{"formula": "S-on-Si substitutional defect at a C11b MoSi2 (112)/[1-10] symmetric tilt boundary", "case": "solute coverage of 1.22 nm⁻²", "xc": "DFT (PBEsol)", "remark": "not checked against measurements", "energy of segregation from the same kind of site in bulk MoSi2 to the most stable site (negative if bound) [eV]": -0.95}